DFT results

- Cs2NbAt2Br4 (I4/mmm): r2SCAN+rVV10 formation energy -1.36 eV/atom
- V5Ge3 (vanadium germanide) (I4/mcm): PBE0 formation energy -0.58 eV/atom; vs lab value: formation enthalpy -331.8 kJ/mol (tetragonal, 298 K)
- hexagonal samarium sesquioxide (P-3m1): r2SCAN formation energy -3.71 eV/atom; vs lab value: Sm2O3 (phase not stated): formation enthalpy -1823 kJ/mol (298 K)
- ordoñezite (zinc antimonate): revTPSS formation energy -1.45 eV/atom